DFT results

GGA-PBEsol run on Ni3Pd6Sn2Bi (P3m1) finished: formation energy = -0.25 eV/atom
rSCAN run on AgZn₂Zr (Fm-3m) finished: formation energy = -0.18 eV/atom